Formula & Space group & System & Method & Remark & Result \\
\hline
rhombohedral ZnAlPS (112̄0) surface & R3m, rhombohedral & 5.7 Å thick layer & DFT (LDA) & doubtful: it includes the strain energy of another functional's geometry & E_surf 0.90 J/m² \\
orthorhombic CaPdCd & Pnma, orthorhombic & - & DFT (LDA) & - & near-Fermi-level density of states (DOS, window half-width ≈ 0.4 eV) 0.420 states/eV per atom \\
tetragonal CaNbPd₆ & P4/mmm, tetragonal & - & DFT-HSE06 & doubtful & near-Fermi-level density of states (DOS, window half-width ≈ 0.4 eV) 0.226 states/eV per atom \\
tetragonal Ta₈Rh (100) surface & I4/mmm, tetragonal & 9.7 Å thick layer & r²SCAN+SOC & - & work function φ 3.91 eV \\
hexagonal Nb₂Co₃Ge & P6₃/mmc, hexagonal & - & DFT-HSE06 & doubtful: it includes the strain energy of another functional's geometry & E_form 0.01 eV per atom \\
Au6AgIn2Sb & Cm & - & mBEEF & - & near-Fermi-level density of states (DOS, window half-width ≈ 0.4 eV) 0.278 states/eV per atom \\
tetragonal Ba₂Au₄ZnGe₃ & P4̄m2, tetragonal & neutral Zn antisite on the Au site (Zn_{Au}) (site 2 of 3), 30-site supercell & DFT-HSE06 & - & near-Fermi-level density of states (DOS, window half-width ≈ 0.4 eV) 0.341 states/eV per atom \\
trigonal Zr₈Ga₄CN₃ & P3̄m1, trigonal & neutral Zr vacancy defect (Vac_{Zr}) (site 4 of 4), 48-atom cell, chemical potentials of the pure elements & DFT-HSE06 & doubtful: it includes the strain energy of another functional's geometry & E_f 3.80 eV \\
rhombohedral BaPb₃ (0001) surface & R3̄m, rhombohedral & 5.7 Å thick layer & DFT-HSE06 & doubtful & near-Fermi-level density of states (DOS, window half-width ≈ 0.2 eV) 0.453 states/eV per atom \\
MgY4Te5 & I4/m & - & DFT-HSE06 & doubtful: it includes the strain energy of another functional's geometry & E_form -1.40 eV per atom \\
trigonal Fe₃Co₂Ni₅ & P3m1, trigonal & Cu dopant on a Ni site (Cu_{Ni}) (site 5 of 5), 20% Cu substitution & DFT-HSE06 & - & near-Fermi-level density of states (DOS, window half-width ≈ 0.4 eV) 0.458 states/eV per atom; spin polarization P close to the Fermi level -51.48 %; net spin magnetization integrated over the cell 16.61 μB; largest local magnetic moment (spin contribution) 3.191 μB \\
HfFe4Pd & F-43m & neutral Pd-on-Hf antisite, 24-atom cell, from the pure elements & DFT-r2SCAN & - & E_f 1.28 eV \\
B20 PtAl & - & vanadium dopant on a Pt site, substitution level 1/16 & AM05 & - & near-Fermi-level density of states (DOS, window half-width ≈ 0.4 eV) 0.266 states/eV per atom; spin polarization P close to the Fermi level 19.36 %; net spin magnetization integrated over the cell 3.071 μB; largest local magnetic moment (spin contribution) 2.103 μB \\
tetragonal NiAl₅ & I4/mcm, tetragonal & - & MS1 & - & near-Fermi-level density of states (DOS, window half-width ≈ 0.4 eV) 0.268 states/eV per atom \\
orthorhombic PdAu₂Al₆ & Immm, orthorhombic & - & PET-OMat-S (machine-learned potential) & - & lowest zone-center optical phonon frequency (negative if imaginary) 52.14 cm^-1 \\
Sc2Ni3Si & P63/mmc & (10-10) surface, 4.3 Å film & DFT-r2SCAN & - & E_surf 1.89 J/m² \\
Nb3WMo8 & Immm & (001) surface, 9.5 Å film & PBEsol+DMFT & - & long-time d-shell moment in the paramagnet (maximum over sites) 0.289 μB; maximum instantaneous local moment of a d shell 1.875 μB; quasiparticle mass renormalization 1.139 \\
monoclinic HfSTe & P2₁/m, monoclinic & - & DFT (LDA) & - & near-Fermi-level density of states (DOS, window half-width ≈ 0.2 eV) 0.117 states/eV per atom \\
Pt3Se4 & I41/amd & Cu substituting for Pt (6-fold site), 1 in 12 & DFT-HSE06 & - & substitution energy E_sub 1.20 eV \\
tetragonal iron disilicide & - & Ru dopant on a Fe site (Ru_{Fe}), substitution level 1/8 & r²SCAN+rVV10 & - & substitution energy E_sub -0.27 eV \\
hexagonal SrAs & P6̄m2, hexagonal & - & DFT-r2SCAN & - & computed widest band gap in the vicinity of the Fermi level 0.208 eV; computed HOMO-LUMO gap 0.208 eV \\
CsCl-type YbIn & - & - & DFT-r2SCAN & - & near-Fermi-level density of states (DOS, window half-width ≈ 0.4 eV) 0.411 states/eV per atom \\
rhombohedral RbWCl₆ (112̄0) surface & R3̄m, rhombohedral & 4.7 Å thick layer & r²SCAN+SOC & - & work function φ 5.27 eV \\
monoclinic Au₂Pd₃Sn₂ & C2/m, monoclinic & - & DFT-PBEsol & - & Debye temperature ΘD from the average sound velocity 201.2 K \\
triclinic Hg₅Zn₂Se₇ & P1, triclinic & As dopant on a Se site (As_{Se}) (site 2 of 4), substitution level 1/14 & r²SCAN+SOC & doubtful: it includes the strain energy of another functional's geometry & substitution energy E_sub 1.36 eV \\
Ag5Pb2O6 & P-31m & neutral B interstitial, 26-atom cell & DFT-PBEsol & - & near-Fermi-level density of states (DOS, window half-width ≈ 0.4 eV) 0.089 states/eV per atom \\
Ir7Co & Fm-3m & - & PBEsol+DMFT & - & long-time d-shell moment in the paramagnet (maximum over sites) 0.717 μB; maximum instantaneous local moment of a d shell 1.569 μB \\
tetragonal Pt₉CuSn₂ & P4/mmm, tetragonal & Pd dopant on a Pt site (Pd_{Pt}) (site 4 of 4), substitution level 1/18 & SG4 & - & near-Fermi-level density of states (DOS, window half-width ≈ 0.4 eV) 0.774 states/eV per atom \\
rhombohedral AuSn₂Sb & R3m, rhombohedral & - & DFT-PBEsol & - & Debye temperature ΘD from the average sound velocity 144.3 K \\
monoclinic SnSiGe₂ & Pm, monoclinic & neutral Ge antisite on the Si site (Ge_{Si}) (next to 4 Ge), 32-atom cell, chemical potentials of the pure elements & DFT-HSE06 & doubtful: it includes the strain energy of another functional's geometry & E_f -0.10 eV \\
orthorhombic ScTiCu₄Al₂ & Fddd, orthorhombic & Hf dopant on a Sc site (Hf_{Sc}), substitution level 1/4 & vdW-DF3-opt2 & - & near-Fermi-level density of states (DOS, window half-width ≈ 0.4 eV) 0.344 states/eV per atom \\
monoclinic Sc₅NO₅ & C2/m, monoclinic & - & SevenNet-0 (machine-learned potential) & without LO-TO splitting & ω_max(Γ) 443 cm^-1 \\